First-principles data

Calculations on Rb2SiAs2 (space group Ibam) with r2SCAN+rVV10 yield an energy of formation of -0.58 eV per atom.